Relaxed structures from a DFT study of Si on P's site at the P core of the perfect 60° dislocation in GaP (F-43m)

They can include metastable forms and reference structures, such as a clean host or a free molecule. Learned potentials proposed many of the starting structures, and made any amorphous part.

The defect in the dipole's cell (Ga288P287Si, charge +1), relaxed in r2SCAN:
576
Lattice="18.2202 -18.9769 -0.8794 21.7806 18.9769 0.4988 0 0 15.4207" pbc="T T T"
P 23.838 -0.41 -0.205
P 22.109 -3.555 0.024
Ga 17.597 -2.758 0.021
Ga 24.327 -2.75 0.023
Ga 22.275 -5.922 0.14
P 15.44 -3.587 0.112
P 19.863 -16.203 0.183
Ga 15.512 -15.418 0.235
Ga 22.144 -15.402 0.186
P 22.299 -13.028 0.218
Ga 24.566 -12.258 0.242
Ga 17.866 -12.243 0.24
P 17.901 -9.88 0.246
P 24.617 -9.863 0.224
Ga 20.116 -9.079 0.209
P 20.057 -6.712 0.158
P 26.875 -6.633 0.203
Ga 15.616 -5.944 0.219
P 29.164 -3.283 0.184
P 10.528 -0.868 0.173
P 15.654 -13.059 0.294
Ga 26.87 -9.054 0.266
Ga 29.131 -5.744 0.263
Ga 11.171 -3.137 0.297
Ga 13.517 -9.122 0.357
P 13.452 -6.788 0.369
P 11.325 -9.909 0.466
Ga 9.105 -6.298 0.505
Ga 31.628 -2.627 0.468
P 9.091 -4.041 0.559
P 38.918 -0.416 0.628
P 6.864 -6.838 0.654
P 32.259 -0.309 0.695
Ga 34.574 0.425 0.656
Ga 4.975 -2.752 0.805
P 35.07 2.757 0.793
Ga 33.121 6.755 0.91
P 5.441 -0.404 0.982
Ga 1.204 0.426 1.008
Ga 30.907 3.804 0.952
P 30.895 6.099 1.008
Ga 7.682 0.405 1.052
P 8.435 2.701 1.078
P 28.749 2.995 1.109
Ga 28.65 9.833 1.099
P 10.868 5.807 1.239
Ga 26.489 6.785 1.186
P 13.13 9.101 1.246
P 26.445 9.105 1.199
Ga 10.87 3.368 1.275
P 24.326 5.942 1.305
Ga 13.123 6.679 1.304
P 19.871 9.083 1.33
Ga 15.389 9.888 1.311
Ga 22.088 9.887 1.299
P 22.145 12.249 1.323
P 15.453 12.279 1.312
Ga 17.727 13.042 1.348
Ga 24.36 13.065 1.276
P 24.531 15.424 1.349
P 15.611 2.741 1.446
Ga 24.454 3.595 1.368
P 17.689 5.922 1.373
Ga 19.909 6.718 1.361
P 17.929 15.41 1.405
Ga 20.218 16.219 1.41
P 22.303 2.753 1.464
Ga 17.833 3.553 1.461
P 13.777 -0.477 1.675
P 20.509 -0.415 1.708
P 27.153 -0.334 1.717
Ga 15.97 0.385 1.66
Ga 22.682 0.409 1.682
Ga 20.932 -2.762 1.923
P 18.743 -3.563 1.961
P 25.566 -3.502 1.992
Ga 14.302 -2.802 2.021
Ga 27.825 -2.648 2.042
Ga 29.073 0.865 1.965
Ga 18.795 -15.399 2.119
Ga 21.192 -12.234 2.145
P 21.239 -9.862 2.138
Ga 23.477 -9.075 2.141
P 16.733 -6.732 2.14
P 23.44 -6.694 2.082
Ga 18.925 -5.925 2.078
Ga 25.678 -5.884 2.107
Si 9.32 -0.87 2.137
P 16.551 -16.228 2.15
P 18.954 -13.034 2.16
Ga 14.599 -12.243 2.234
P 27.994 -9.889 2.215
Ga 16.803 -9.088 2.178
P 30.266 -6.598 2.221
P 14.611 -9.903 2.264
Ga 12.339 -6.024 2.311
P 12.198 -3.685 2.31
Ga 10.223 -9.177 2.42
Ga 32.56 -5.874 2.355
P 32.721 -3.488 2.402
P 10.182 -6.871 2.468
Ga 8.234 -3.004 2.457
Ga 35.074 -2.747 2.459
Ga 5.857 -5.967 2.599
P 35.591 -0.414 2.573
Ga 37.882 0.406 2.562
P 6.004 -3.628 2.66
Ga 31.369 0.691 2.664
Ga 34.105 3.638 2.739
P 34.178 5.965 2.817
P 2.254 -0.395 2.931
P 31.902 2.962 2.851
Ga 4.565 0.41 2.98
P 5.021 2.763 2.994
Ga 7.354 3.509 3.02
Ga 29.801 6.825 2.959
P 29.767 9.133 3.011
Ga 27.648 3.754 3.058
P 7.464 5.9 3.065
P 27.605 6.064 3.098
Ga 9.744 6.664 3.143
Ga 25.38 9.91 3.142
Ga 23.226 6.741 3.237
P 16.523 9.097 3.247
P 23.185 9.095 3.218
Ga 12.009 9.947 3.154
P 25.425 12.253 3.179
P 12.174 2.686 3.258
P 25.565 2.805 3.302
Ga 14.426 3.538 3.335
P 14.307 5.919 3.255
P 21.034 5.928 3.294
Ga 16.549 6.718 3.288
Ga 18.765 9.88 3.259
P 18.832 12.249 3.272
Ga 21.074 13.05 3.263
P 21.28 15.412 3.326
Ga 23.531 16.244 3.304
P 18.993 2.759 3.412
Ga 21.183 3.568 3.377
P 17.174 -0.413 3.613
P 23.839 -0.407 3.649
Ga 12.627 0.36 3.56
Ga 19.355 0.406 3.596
Ga 25.972 0.483 3.599
P 15.446 -3.594 3.946
P 22.109 -3.554 3.877
Ga 17.601 -2.757 3.865
Ga 24.328 -2.748 3.877
P 19.867 -16.202 4.036
Ga 22.151 -15.397 4.038
P 20.058 -6.711 4.012
Ga 22.276 -5.922 3.994
P 29.164 -3.282 4.04
P 10.512 -0.614 3.982
Ga 15.511 -15.416 4.089
P 15.654 -13.057 4.147
P 22.301 -13.025 4.073
Ga 24.568 -12.255 4.102
Ga 17.866 -12.242 4.093
P 17.902 -9.879 4.099
P 24.619 -9.861 4.08
Ga 20.117 -9.079 4.063
Ga 26.872 -9.052 4.125
P 26.876 -6.632 4.059
Ga 15.621 -5.948 4.066
Ga 29.131 -5.743 4.12
Ga 13.52 -9.124 4.202
P 13.457 -6.793 4.205
P 11.327 -9.908 4.322
Ga 11.111 -2.91 4.283
Ga 31.628 -2.627 4.323
Ga 9.083 -6.107 4.412
P 6.872 -6.781 4.52
P 9.024 -3.803 4.489
P 38.923 -0.414 4.479
Ga 34.574 0.425 4.51
Ga 5.085 -2.728 4.622
P 32.259 -0.308 4.55
P 35.07 2.758 4.647
P 5.836 -0.441 4.777
Ga 30.905 3.806 4.808
Ga 33.12 6.757 4.765
Ga 1.21 0.423 4.853
P 30.894 6.101 4.864
Ga 8.43 0.361 4.996
P 8.58 2.716 4.953
P 28.748 2.998 4.965
Ga 26.496 6.804 5.042
Ga 28.664 9.879 4.958
Ga 10.955 3.431 5.143
P 10.897 5.848 5.099
P 13.14 9.118 5.103
P 26.459 9.13 5.056
Ga 24.387 13.077 5.125
Ga 24.458 3.604 5.224
P 17.696 5.933 5.229
P 24.334 5.953 5.16
Ga 13.145 6.704 5.163
Ga 19.915 6.726 5.217
P 19.88 9.092 5.185
Ga 15.397 9.899 5.167
Ga 22.097 9.896 5.154
P 15.458 12.287 5.167
P 22.165 12.258 5.175
Ga 17.733 13.046 5.203
P 24.609 15.434 5.187
P 15.624 2.754 5.303
P 22.307 2.759 5.32
Ga 17.842 3.565 5.318
P 17.933 15.413 5.259
Ga 20.223 16.221 5.262
P 13.872 -0.475 5.473
Ga 16.028 0.402 5.505
Ga 22.685 0.413 5.537
P 20.512 -0.41 5.562
P 27.152 -0.333 5.574
P 18.742 -3.56 5.81
P 25.566 -3.5 5.848
Ga 20.932 -2.758 5.775
Ga 29.072 0.867 5.82
P 23.44 -6.693 5.938
Ga 18.925 -5.922 5.93
Ga 14.337 -2.804 5.86
Ga 27.824 -2.646 5.897
P 16.552 -16.228 6.001
Ga 18.795 -15.398 5.967
P 18.955 -13.033 6.013
Ga 21.192 -12.233 5.999
P 21.239 -9.862 5.992
Ga 16.804 -9.087 6.031
Ga 23.478 -9.074 5.997
P 16.735 -6.732 5.991
Ga 25.678 -5.883 5.964
Ga 14.598 -12.241 6.086
P 14.612 -9.9 6.114
P 27.996 -9.888 6.073
P 30.266 -6.597 6.077
Ga 12.36 -6.038 6.143
P 12.246 -3.711 6.137
Ga 32.56 -5.873 6.21
Ga 10.22 -9.157 6.26
P 10.188 -6.847 6.306
P 32.721 -3.488 6.257
Ga 35.074 -2.747 6.311
P 35.592 -0.415 6.424
Ga 37.882 0.405 6.41
Ga 5.841 -5.966 6.477
Ga 8.136 -2.976 6.509
Ga 31.368 0.691 6.518
P 5.929 -3.624 6.575
Ga 34.105 3.639 6.593
P 2.327 -0.4 6.729
Ga 4.679 0.389 6.702
P 31.902 2.962 6.705
P 34.178 5.966 6.67
P 5.052 2.752 6.821
Ga 29.802 6.833 6.813
Ga 7.381 3.49 6.888
Ga 27.648 3.758 6.914
P 7.476 5.889 6.909
P 29.769 9.143 6.864
P 8.8 -0.727 6.997
P 27.607 6.069 6.953
Ga 9.75 6.665 7.006
Ga 12.009 9.948 7.012
Ga 25.379 9.912 7.001
P 25.414 12.254 7.045
P 12.178 2.645 7.108
P 14.307 5.911 7.112
P 21.036 5.931 7.15
Ga 16.547 6.716 7.145
Ga 23.228 6.743 7.092
P 16.524 9.096 7.102
P 23.185 9.097 7.075
Ga 18.766 9.881 7.113
P 18.837 12.251 7.125
Ga 21.082 13.052 7.111
Ga 23.563 16.246 7.125
P 25.566 2.808 7.158
Ga 14.418 3.523 7.196
Ga 21.185 3.571 7.234
P 21.301 15.415 7.167
Ga 12.646 0.284 7.299
P 18.996 2.762 7.27
P 17.187 -0.41 7.475
P 23.837 -0.404 7.507
Ga 19.363 0.408 7.457
Ga 25.971 0.485 7.455
P 22.108 -3.55 7.731
Ga 17.61 -2.756 7.72
Ga 24.327 -2.746 7.732
Ga 22.274 -5.917 7.848
P 15.458 -3.594 7.802
P 19.875 -16.206 7.877
Ga 15.512 -15.417 7.938
Ga 22.16 -15.415 7.875
P 22.304 -13.037 7.919
Ga 24.571 -12.266 7.949
Ga 17.866 -12.241 7.946
P 24.618 -9.868 7.932
Ga 20.116 -9.076 7.915
P 20.057 -6.709 7.865
P 26.874 -6.633 7.916
Ga 15.626 -5.947 7.919
P 29.163 -3.283 7.895
P 15.655 -13.059 7.997
P 17.903 -9.878 7.952
Ga 26.87 -9.054 7.981
Ga 29.13 -5.744 7.976
P 10.709 -0.706 8.046
Ga 13.522 -9.125 8.054
P 13.463 -6.794 8.055
Ga 11.204 -2.973 8.105
P 11.325 -9.899 8.164
Ga 31.628 -2.628 8.177
Ga 9.103 -6.149 8.272
P 38.943 -0.416 8.311
P 6.88 -6.79 8.379
P 9.103 -3.859 8.386
P 32.258 -0.31 8.403
Ga 34.573 0.422 8.36
Ga 4.987 -2.745 8.532
P 35.071 2.754 8.497
Ga 33.12 6.763 8.613
P 5.543 -0.421 8.727
Ga 1.244 0.419 8.662
Ga 30.907 3.807 8.662
P 30.895 6.103 8.716
Ga 7.859 0.342 8.831
P 8.495 2.658 8.835
P 28.749 2.998 8.819
Ga 28.664 9.873 8.815
Ga 26.496 6.802 8.898
P 26.459 9.127 8.913
Ga 10.912 3.35 8.989
P 10.88 5.798 8.95
P 24.333 5.952 9.016
Ga 13.126 6.68 9.015
P 13.133 9.102 8.958
P 19.874 9.087 9.041
Ga 15.391 9.891 9.022
Ga 22.091 9.89 9.01
P 15.456 12.281 9.021
P 22.149 12.252 9.034
Ga 24.364 13.068 8.989
Ga 24.457 3.603 9.08
P 17.692 5.927 9.085
Ga 19.911 6.722 9.073
Ga 17.731 13.044 9.054
P 17.937 15.411 9.107
P 24.541 15.427 9.063
Ga 20.231 16.22 9.101
P 15.619 2.743 9.16
P 22.306 2.759 9.176
Ga 17.835 3.558 9.174
P 13.864 -0.493 9.312
P 20.508 -0.41 9.427
P 27.152 -0.332 9.429
Ga 16.014 0.388 9.362
Ga 22.681 0.413 9.398
Ga 20.934 -2.758 9.632
P 18.746 -3.56 9.668
P 25.564 -3.499 9.703
Ga 14.346 -2.806 9.719
Ga 29.073 0.867 9.676
Ga 18.796 -15.402 9.813
Ga 21.191 -12.236 9.845
P 21.237 -9.862 9.843
Ga 23.474 -9.071 9.845
P 16.738 -6.732 9.847
P 23.437 -6.69 9.79
Ga 18.927 -5.922 9.786
Ga 25.676 -5.882 9.818
Ga 27.823 -2.646 9.753
P 16.552 -16.229 9.851
P 18.953 -13.036 9.864
Ga 14.603 -12.249 9.938
P 27.994 -9.901 9.926
Ga 16.806 -9.088 9.886
P 30.265 -6.603 9.932
P 14.617 -9.91 9.962
Ga 12.372 -6.06 10.007
P 12.268 -3.741 10.004
Ga 10.226 -9.18 10.117
Ga 32.559 -5.877 10.064
P 32.723 -3.491 10.109
P 10.201 -6.874 10.168
Ga 35.077 -2.749 10.161
Ga 37.89 0.404 10.248
Ga 5.84 -5.976 10.331
P 35.597 -0.415 10.271
P 5.934 -3.635 10.429
Ga 8.145 -2.984 10.351
Ga 31.371 0.689 10.372
Ga 34.109 3.633 10.442
P 34.182 5.958 10.514
P 2.212 -0.395 10.618
Ga 4.489 0.425 10.638
P 31.904 2.96 10.557
P 8.777 -0.721 10.733
P 5.01 2.763 10.695
Ga 7.353 3.497 10.749
Ga 29.802 6.825 10.667
P 29.771 9.133 10.719
Ga 27.648 3.754 10.768
P 7.46 5.891 10.77
P 27.606 6.064 10.808
Ga 9.744 6.644 10.854
Ga 23.224 6.739 10.948
P 23.181 9.093 10.93
Ga 12.006 9.94 10.865
Ga 25.376 9.907 10.856
P 25.411 12.249 10.9
P 12.161 2.62 10.958
P 25.565 2.805 11.012
Ga 14.398 3.509 11.045
P 14.296 5.898 10.965
P 21.031 5.926 11.005
Ga 16.537 6.707 10.999
P 16.516 9.088 10.957
Ga 18.757 9.874 10.969
P 18.824 12.244 10.981
Ga 21.064 13.046 10.97
P 21.262 15.409 11.029
Ga 23.506 16.241 11.002
Ga 12.605 0.255 11.129
P 18.988 2.757 11.126
Ga 21.178 3.566 11.09
P 17.161 -0.416 11.344
Ga 19.344 0.404 11.321
Ga 25.971 0.482 11.311
P 23.836 -0.407 11.364
P 22.106 -3.553 11.59
Ga 17.613 -2.757 11.579
Ga 24.325 -2.748 11.589
P 19.852 -16.2 11.74
Ga 22.131 -15.39 11.738
P 20.055 -6.711 11.723
Ga 22.273 -5.922 11.705
P 15.465 -3.595 11.663
P 29.166 -3.283 11.749
Ga 15.515 -15.419 11.796
P 22.293 -13.019 11.776
Ga 17.867 -12.245 11.802
Ga 24.558 -12.241 11.797
P 17.9 -9.88 11.811
P 24.613 -9.852 11.783
Ga 20.115 -9.08 11.772
Ga 26.871 -9.054 11.831
P 26.875 -6.633 11.768
Ga 15.631 -5.95 11.778
Ga 29.131 -5.744 11.829
P 15.654 -13.058 11.857
Ga 13.533 -9.151 11.907
P 13.481 -6.827 11.904
Ga 11.181 -2.958 11.932
P 10.655 -0.687 11.897
P 11.34 -9.936 12.007
Ga 31.632 -2.627 12.032
Ga 9.101 -6.167 12.118
P 6.877 -6.802 12.232
P 9.094 -3.876 12.227
P 38.895 -0.416 12.18
Ga 34.584 0.424 12.215
P 32.266 -0.309 12.257
Ga 4.967 -2.755 12.373
P 35.073 2.758 12.354
Ga 1.164 0.432 12.545
Ga 30.906 3.799 12.515
Ga 33.126 6.735 12.462
P 5.494 -0.429 12.571
Ga 7.824 0.295 12.588
P 30.896 6.093 12.569
P 8.467 2.628 12.681
P 28.749 2.991 12.672
Ga 28.663 9.861 12.668
Ga 10.878 3.321 12.831
P 10.871 5.78 12.805
Ga 26.494 6.796 12.752
P 13.127 9.093 12.813
P 26.456 9.12 12.767
Ga 24.355 13.061 12.842
Ga 24.455 3.599 12.934
P 17.683 5.917 12.94
P 24.33 5.947 12.871
Ga 13.117 6.668 12.868
Ga 19.903 6.714 12.928
P 19.867 9.08 12.896
Ga 15.385 9.884 12.877
Ga 22.084 9.884 12.864
P 22.14 12.246 12.888
P 15.45 12.275 12.877
Ga 17.723 13.039 12.912
P 24.524 15.419 12.914
P 15.599 2.731 13.014
P 22.304 2.755 13.03
Ga 17.821 3.547 13.029
P 17.921 15.407 12.968
Ga 20.207 16.217 12.968
P 13.784 -0.502 13.213
Ga 15.961 0.374 13.23
P 20.503 -0.414 13.282
P 27.153 -0.335 13.283
Ga 22.678 0.41 13.252
P 18.739 -3.561 13.532
Ga 20.93 -2.761 13.492
Ga 29.076 0.861 13.526
P 23.439 -6.693 13.648
Ga 18.923 -5.923 13.646
P 25.566 -3.502 13.557
Ga 14.348 -2.806 13.576
Ga 27.825 -2.649 13.607
P 16.549 -16.228 13.715
Ga 18.793 -15.4 13.682
P 18.953 -13.035 13.725
Ga 21.19 -12.234 13.71
P 21.237 -9.862 13.703
Ga 16.802 -9.087 13.746
Ga 23.475 -9.074 13.706
P 16.732 -6.73 13.711
Ga 25.677 -5.884 13.672
Ga 14.6 -12.244 13.801
P 14.61 -9.902 13.835
P 27.993 -9.897 13.778
P 30.265 -6.602 13.786
Ga 12.379 -6.101 13.841
P 12.285 -3.785 13.796
Ga 32.557 -5.876 13.92
Ga 10.234 -9.231 13.952
P 10.218 -6.939 13.983
P 32.72 -3.49 13.968
Ga 35.072 -2.748 14.024
P 35.59 -0.415 14.138
Ga 37.88 0.405 14.128
Ga 5.827 -6.001 14.18
Ga 8.1 -3.048 14.179
Ga 31.374 0.689 14.226
P 5.893 -3.662 14.272
Ga 34.108 3.636 14.304
P 31.904 2.961 14.414
P 34.178 5.963 14.381
P 2.186 -0.393 14.467
Ga 4.453 0.439 14.475
P 4.995 2.773 14.541
Ga 29.799 6.812 14.52
P 8.577 -0.751 14.566
Ga 7.328 3.53 14.569
Ga 27.647 3.747 14.622
P 7.451 5.916 14.607
P 29.769 9.116 14.57
P 27.603 6.056 14.662
Ga 9.737 6.651 14.699
Ga 12.005 9.941 14.718
Ga 25.368 9.897 14.709
P 12.128 2.615 14.832
P 14.288 5.889 14.821
Ga 23.221 6.733 14.802
P 16.512 9.082 14.813
P 23.175 9.086 14.783
Ga 18.755 9.87 14.824
P 18.822 12.241 14.837
P 25.397 12.236 14.752
Ga 21.063 13.044 14.826
P 25.564 2.801 14.867
Ga 14.389 3.499 14.904
Ga 21.178 3.562 14.943
P 21.029 5.922 14.859
Ga 16.533 6.7 14.854
P 21.26 15.407 14.886
Ga 23.505 16.241 14.858
P 18.987 2.753 14.977
Ga 12.589 0.279 15.095
P 17.151 -0.417 15.195
Ga 19.338 0.401 15.172
Ga 25.972 0.48 15.164
